First-principles data

CaRhIO6 (P-31c) | r2SCAN shifted to the HSE06 gap | refractive index at 589 nm (E ⊥ c) 2.27 | c-axis refractive index at 589 nm 1.95
Ba2ScMoO6 (P42/mnm) | r2SCAN+U | energy separation between the spin-up and spin-down valence band maxima 1.54 eV | onset of opposite-spin states above the bottom of the conduction band 0.53 eV
yttrium sulfide (No. 12) | r2SCAN+rVV10 | out-of-plane hole effective mass (⊥ ab) 0.53 m_0 | a-axis hole effective mass 1.8 m_0 | effective hole mass parallel to b 2.1 m_0
Ba8Au3N (No. 21) | r2SCAN | Ba 5d PDOS at EF (states/eV/Ba atom) 0.65 | Au 5d PDOS at EF (states/eV/Au atom) 0.021 | N 2p PDOS at EF (states/eV/N atom) 0.17